DFT-PBEsol predicts that Nb5Si3 (space group P63/mcm) has a R(589 nm) of 58.28 %, a refractive index at 589 nm of 3.698, an Im(ñ) at 589 nm of 3.658, a refractive index at 193 nm of 2.036 and an Im(ñ) at 193 nm of 2.302.